DFT results

When TiB in Pnma (-1.2% biaxial strain in the (010) plane) is calculated with rVV10, the density of states within about 0.2 eV of the Fermi level is 0.504 states/eV per atom, the energy relative to the unstrained cell is 4.980 meV/atom and the mean in-plane stress, positive in tension is -6.357 GPa.

When Y3Pt2Hg3 in P-62m is calculated with HSEsol, the density of states within about 0.2 eV of the Fermi level is 0.466 states/eV per atom.

When Rh$_4$Cu$_2$In$_2$BC in No. 139 (strained +6.75% in shear between [110] and [001]) is calculated with AM05, the density of states within about 0.2 eV of the Fermi level is 0.331 states/eV per atom.

When VCu3 in Fm-3m is calculated with rev-vdW-DF2, the density of states within about 0.2 eV of the Fermi level is 0.571 states/eV per atom and the mean Fermi velocity is 2.757 10⁵ m/s.

When RuIrNi$_3$Al$_5$ in No. 99 is calculated with MS1, the density of states within about 0.2 eV of the Fermi level is 0.415 states/eV per atom.

When trigonal BaSi2 in P-3m1 (+1.5% biaxial strain in the (11-20) plane, other dimensions held) is calculated with r2SCAN+D3(BJ), the density of states within about 0.2 eV of the Fermi level is 0.266 states/eV per atom and the mean Fermi velocity is 5.710 10⁵ m/s.

When Ti$_3$MoCu$_3$ in No. 160 (at p = 3 GPa) is calculated with PBEsol, the density of states within about 0.2 eV of the Fermi level is 0.976 states/eV per atom.

We ran PBEsol on NiCrSb$_2$ in No. 194 (cell parameters taken from NiWSb$_2$) and found that its density of states within about 0.2 eV of the Fermi level is 0.745 states/eV per atom, its spin polarisation near the Fermi level is -8.93 %, its shear modulus (Hill average) is 39.80 GPa, its Young's modulus (Hill average) is 100.2 GPa, its elastic constant C11 is 100.6 GPa and its elastic constant C12 is 44.54 GPa.

When Y4SnGeSe2 in P2/m is calculated with r2SCAN, the density of states within about 0.2 eV of the Fermi level is 0.206 states/eV per atom.

We ran HSE06 on CaMnAsH in No. 129 (at p = 10 GPa) and found that its density of states within about 0.2 eV of the Fermi level is 0.183 states/eV per atom, its spin polarisation near the Fermi level is -30.90 % and its largest spin moment on one atom is 2.691 μB.

When UV$_2$ in No. 191 is calculated with r2SCAN, the density of states within about 0.2 eV of the Fermi level is 2.154 states/eV per atom and the mean Fermi velocity is 1.954 10⁵ m/s.

We ran PBEsol on HfMo5 in Cmmm (on the lattice of VMo5) and found that its density of states within about 0.2 eV of the Fermi level is 0.449 states/eV per atom, its shear modulus (Hill average) is 130.0 GPa, its Young's modulus (Hill average) is 343.5 GPa, its Poisson's ratio (Hill average) is 0.321, its longitudinal speed of sound in a polycrystal is 6.354 km/s and its transverse speed of sound in a polycrystal is 3.263 km/s.

When Pd$_2$ZrPb$_3$ in No. 42 is calculated with r2SCAN, the density of states within about 0.2 eV of the Fermi level is 0.530 states/eV per atom, the shear modulus (Hill average) is 21.34 GPa, the Young's modulus (Hill average) is 59.16 GPa, the Poisson's ratio (Hill average) is 0.386, the longitudinal speed of sound in a polycrystal is 3.175 km/s and the transverse speed of sound in a polycrystal is 1.366 km/s.

When Pt5CuP in P4/mmm (+1.2% uniaxial strain along [100]) is calculated with LDA, the density of states within about 0.2 eV of the Fermi level is 0.768 states/eV per atom, the energy relative to the unstrained cell is 0.995 meV/atom and the uniaxial stress, positive in tension is 1.942 GPa.

When LaAuZn$_2$Si in No. 44 (+2.4% strain along [100], no Poisson relaxation) is calculated with PBEsol, the density of states within about 0.2 eV of the Fermi level is 0.365 states/eV per atom, the energy relative to the unstrained cell is 5.038 meV/atom and the uniaxial stress, positive in tension is 3.596 GPa.

When RaHg$_2$P$_2$ in No. 164 is calculated with TM, the density of states within about 0.2 eV of the Fermi level is 0.066 states/eV per atom.

When Ti4FeRh in P4/mmm (-1.5% uniaxial strain along [110]) is calculated with MS-PBEl, the density of states within about 0.2 eV of the Fermi level is 0.776 states/eV per atom, the energy relative to the unstrained cell is 2.659 meV/atom and the uniaxial stress, positive in tension is -2.803 GPa.

We ran PBEsol on LaPdAuSn$_2$ in No. 129 (ε_[110] = +1.5%, uniaxial) and found that its density of states within about 0.2 eV of the Fermi level is 0.407 states/eV per atom, its energy relative to the unstrained cell is 1.006 meV/atom and its uniaxial stress, positive in tension is 0.956 GPa.

When Rh$_2$AuGe in No. 225 (cell parameters taken from Rh$_2$CuGe) is calculated with rSCAN, the density of states within about 0.2 eV of the Fermi level is 0.435 states/eV per atom and the mean Fermi velocity is 4.599 10⁵ m/s.

We ran r2SCAN on Nb$_6$V in No. 148 (ε$_{biax}$ = -0.75% in the (0001) plane) and found that its density of states within about 0.2 eV of the Fermi level is 1.442 states/eV per atom, its energy relative to the unstrained cell is 1.116 meV/atom and its mean in-plane stress, positive in tension is -1.218 GPa.

We ran LDA on AgCu$_2$AlTe$_4$ in No. 121 and found that its density of states within about 0.2 eV of the Fermi level is 0.607 states/eV per atom.

We ran r2SCAN on NiAuAgIn$_2$ in No. 156 (ε_[11$\bar{2}$0] = -2%, uniaxial) and found that its density of states within about 0.2 eV of the Fermi level is 0.454 states/eV per atom, its energy relative to the unstrained cell is 0.737 meV/atom and its uniaxial stress, positive in tension is -0.354 GPa.

We ran HSE06 on Lu2AsSb in R-3m (on the lattice of Y2AsSb) and found that its density of states within about 0.2 eV of the Fermi level is 0.083 states/eV per atom.

When HfVMo2N4 in P3m1 is calculated with rSCAN (remark: doubtful: the average over energy may be far from the value at the Fermi level itself, and can even change the other way), the density of states within about 0.2 eV of the Fermi level is 0.446 states/eV per atom.

When VPt7 in Fm-3m is calculated with optPBE-vdW, the density of states within about 0.2 eV of the Fermi level is 1.517 states/eV per atom, the spin polarisation near the Fermi level is 28.45 % and the largest spin moment on one atom is 1.569 μB.

When Fe$_2$Al in No. 164 is calculated with LDA+SOC, the density of states within about 0.2 eV of the Fermi level is 0.670 states/eV per atom, the largest spin moment on one atom is 2.065 μB and the largest orbital moment on one atom, in size is 0.044 μB.

When α-Pt$_2$Si (ε_[110] = -1%, uniaxial) is calculated with r2SCAN, the density of states within about 0.2 eV of the Fermi level is 0.229 states/eV per atom, the mean Fermi velocity is 11.50 10⁵ m/s, the energy relative to the unstrained cell is 1.865 meV/atom and the uniaxial stress, positive in tension is -3.917 GPa.

We ran PBEsol on MnFe$_3$ in No. 187 and found that its density of states within about 0.2 eV of the Fermi level is 1.206 states/eV per atom and its mean Fermi velocity is 3.189 10⁵ m/s.

We ran rev-vdW-DF2 on BaPd$_3$Ge in No. 74 and found that its density of states within about 0.2 eV of the Fermi level is 0.441 states/eV per atom.

When Fe2PtAl3 in P4/mmm (-2% uniaxial strain along [100]) is calculated with PBEsol, the density of states within about 0.2 eV of the Fermi level is 0.692 states/eV per atom, the spin polarisation near the Fermi level is -40.46 %, the largest spin moment on one atom is 0.277 μB, the energy relative to the unstrained cell is 1.618 meV/atom and the uniaxial stress, positive in tension is -2.528 GPa.

When YAuPd$_4$ in No. 216 is calculated with MS0 (remark: doubtful), the density of states within about 0.2 eV of the Fermi level is 0.519 states/eV per atom.

We ran r2SCAN on AgBi$_2$Sb in No. 10 (cell parameters taken from AgSn$_2$Sb) and found that its density of states within about 0.2 eV of the Fermi level is 0.434 states/eV per atom and its mean Fermi velocity is 8.623 10⁵ m/s.